[SOGGA] Pd2Au5AgHg [Cm]: average volume per atom = 16.4 Å^3/atom
[B3PW91] TlZnCl3 [C2/m], V_Zn (q = 0) defect, 30-atom supercell: calculated largest spacing between adjacent energy levels near the Fermi level = 3.503 eV, calculated highest occupied to lowest unoccupied eigenvalue gap = 1.351 eV, total spin magnetic moment of the cell = 2 μ_B, largest local spin magnetic moment μ_spin = 0.319 μ_B
[DFT (r2SCAN)] In3SbS6(010) surface [P2_1/m], film thickness 7.7 Å: surface energy γ = 0.32 J/m²
[HISS] BaPdO3 [C2/m], (100) surface, 14.6 Å film: calculated VBM–CBM gap = 4.08 eV
[hybrid DFT (HSE06)] Sr3VN3 [Cmcm], N_i (q = 0) defect, 28-atom supercell (remark: doubtful: differences from other cells or methods may come from unequal k-meshes, smearings or other settings): largest local spin magnetic moment μ_spin = 0.592 μ_B
[PET-OMat-S (machine-learned potential)] CaMgIn(001) surface [Pnma], film thickness 8.7 Å: surface energy γ = 0.70 J/m²
[DFT-PBEsol] In3GaP2As2 [R3m], Sb substituting for P (site 1 of 4), 1 in 12 (remark: doubtful: it relaxed to a cell whose proportions differ from the given one's by over 8%): energy of substitution = 0.56 eV
[DFT (r2SCAN)] Ti2PdIn [P4/mmm], V_Pd (q = 0) defect, 32-atom supercell: average DOS within approximately ±0.4 eV of the Fermi level = 1.135 states/eV per atom
[DFT (LDA)] V5Al(100) surface [Cmmm], film thickness 4.3 Å (remark: doubtful: it includes the strain energy of another functional's geometry): surface energy γ = 2.61 J/m²
[HSEsol] In8TeS3Se4 [Pm], S_Se (q = 0) defect (site 4 of 4), 32-atom supercell: calculated largest spacing between adjacent energy levels near the Fermi level = 1.220 eV, calculated highest occupied to lowest unoccupied eigenvalue gap = 1.220 eV
[DFT-PBEsol] NbWCo6 [P-6m2], Fe substituting for Co (site 1 of 2), 1 in 18: average DOS within approximately ±0.4 eV of the Fermi level = 0.954 states/eV per atom
[DFT (r2SCAN)] LaMn7O12 [Im-3], V_O (q = 0) defect, 40-atom supercell: average DOS within approximately ±0.4 eV of the Fermi level = 0.181 states/eV per atom, spin polarization near EF = 80.77 %, total spin magnetic moment of the cell = 56 μ_B, largest local spin magnetic moment μ_spin = 3.943 μ_B
[DFT (r2SCAN)] Pd2Al [Pnma]: a-axis lattice constant = 5.414 angstrom, cell length b = 4.072 angstrom, unit-cell edge length c = 7.804 angstrom, mass density = 9.260 g/cm³, nearest-neighbor distance averaged over all atoms = 2.548 angstrom, shortest interatomic distance = 2.546 angstrom [experiment: density 9.339 g/cm³ (X-ray)]
[HISS] Ba8Sr2Ca [P-1], neutral Ba vacancy (next to 7 Ba and 1 Sr), 33-atom cell: average DOS within approximately ±0.4 eV of the Fermi level = 1.310 states/eV per atom
[HSE12] Rb2KAs [P6_3/mmc]: calculated largest spacing between adjacent energy levels near the Fermi level = 0.675 eV, calculated highest occupied to lowest unoccupied eigenvalue gap = 0.675 eV
[r2SCAN+SOC] Mg2In7(0001) surface [P-31m], film thickness 14.6 Å (remark: doubtful: the k-mesh, or the interpolation on it, may be too coarse): average DOS within approximately ±0.2 eV of the Fermi level = 0.396 states/eV per atom